* polar orthorhombic (Pca21) Hf0.5Zr0.5O2 with Sc on 12.5% of the cation sites and Mo on 6.25% of the cation sites, stress-free, one quasi-random Hf13Zr13Sc4Mo2O64 cell: DFT-r2SCAN mean static dielectric constant at fixed strain 25.5, ε_11^S (static, a = long axis) 20.6, κ along b (static, fixed strain) 27.9, clamped static relative permittivity along the polar axis c 28.1